With r2SCAN+rVV10, we obtain for Zn₀.₆₇Mg₀.₃₃O, layered hexagonal, buckling suppressed by constraint, Ge dopant on 4.17% and compensating V_cation on 4.17% of cation sites (σ = 0, single SQS configuration, Zn₂₈Mg₁₆Ge₂O₄₈) a mean atomic charge of Zn from Bader analysis of 1.30 e, a mean atomic charge of Mg from Bader analysis of 1.74 e, a mean atomic charge of Ge from Bader analysis of 2.46 e and a mean atomic charge of O from Bader analysis of -1.44 e.

With r2SCAN+rVV10, we obtain for zinc blende ZnO doped with 16.7% Co on the cation sites (σ = 0, single SQS configuration, Zn₄₀Co₈O₄₈) (remark: an electronic state is unsure) a mean atomic charge of Zn from Bader analysis of 1.28 e, a mean atomic charge of Co from Bader analysis of 1.27 e and a mean atomic charge of O from Bader analysis of -1.28 e.

With r2SCAN+rVV10, we obtain for wurtzite Zn0.67Mg0.33O with Se on 4.17% of the anion sites (stress-free, one quasi-random Zn32Mg16O46Se2 cell) a mean atomic charge of Zn from Bader analysis of 1.25 e, a mean atomic charge of Mg from Bader analysis of 1.74 e, a mean atomic charge of O from Bader analysis of -1.43 e and a mean atomic charge of Se from Bader analysis of -0.91 e.

With r2SCAN+rVV10, we obtain for Zn₀.₆₇Mg₀.₃₃O, layered hexagonal, buckling suppressed by constraint, La dopant on 8.33% and compensating V_cation on 4.17% of cation sites (σ = 0, single SQS configuration, Zn₂₆Mg₁₆La₄O₄₈) a mean atomic charge of Zn from Bader analysis of 1.29 e, a mean atomic charge of Mg from Bader analysis of 1.74 e, a mean atomic charge of La from Bader analysis of 2.03 e and a mean atomic charge of O from Bader analysis of -1.45 e.

Calculations on layered hexagonal (held flat) ZnO with Ce on 2.08% of the cation sites and compensating vacancies on 2.08% of the cation sites (stress-free, one quasi-random Zn46CeO48 cell) with r2SCAN+rVV10 yield a mean atomic charge of Zn from Bader analysis of 1.31 e, a mean atomic charge of Ce from Bader analysis of 2.29 e and a mean atomic charge of O from Bader analysis of -1.30 e.

Calculations on B1-phase ZnO with Na occupying 8.33% and Sc occupying 8.33% of cation sites (σ = 0, single SQS configuration, Zn₄₀Na₄Sc₄O₄₈) with r2SCAN+rVV10 yield a mean atomic charge of Zn from Bader analysis of 1.33 e, a mean atomic charge of Sc from Bader analysis of 2.07 e, a mean atomic charge of Na from Bader analysis of 0.85 e and a mean atomic charge of O from Bader analysis of -1.35 e.

Calculations on wz-ZnS with a cation-site Cd concentration of 50% (σ = 0, single SQS configuration, Zn₂₄Cd₂₄S₄₈) with r2SCAN+rVV10 yield a mean atomic charge of Zn from Bader analysis of 0.98 e, a mean atomic charge of Cd from Bader analysis of 0.93 e and a mean atomic charge of S from Bader analysis of -0.96 e.